Simulation summary

Compound; Symmetry; Theory; Formation energy from the elements [eV/atom]
TlGeRuO6; P312; DFT-r2SCAN; -1.24